formula  space group  theory  mean distance from the S site to its 4 nearest neighbours [Å]
CuHg2InS4  Cm  PBEsol  2.470
LiAlS2O8  #12  r2SCAN  1.476